[HISS] substitutional N at the O site in amorphous InGaZnO₄ quenched at 270 K/ps, O site coordinated by one Ga (1.84 Å), two Zn (1.98, 2.15 Å) and one In (2.20 Å) in the pristine host (remark: a learned potential made the glass; not checked against measurements, and a related check on crystals missed; a single hole may be bound too weakly; one site in one model): transition level below conduction band (+1/0) = 1.93 eV, transition level below conduction band (0/-1) = 1.38 eV, transition level above valence band (+1/0) = 1.49 eV, transition level above valence band (0/-1) = 2.04 eV